First-principles data

B3 AlAs, Sn_{Al} defect, charge state +1
functional: r2SCAN
Bader charge of As (mean over 4 atoms 2.6 Å from the defect's centre): -1.57 e
Bader charge of Al (mean over 11 atoms 4.1 Å from the defect's centre): 1.99 e

zinc-blende GaAs, Cu_{Ga}–Li_{i} center, charge state -1
functional: r2SCAN
Bader charge of As (mean over 3 atoms 2.3 Å from the defect's centre): -0.68 e
Bader charge of Ga (mean over 3 atoms 3.3 Å from the defect's centre): 0.57 e
Bader charge of As (one atom 3.5 Å from the defect's centre): -0.60 e
Bader charge of As (mean over 3 atoms 3.8 Å from the defect's centre): -0.74 e
Bader charge of Ga (one atom 4.1 Å from the defect's centre): 0.66 e
Bader charge of Ga (mean over 3 atoms 4.9 Å from the defect's centre): 0.66 e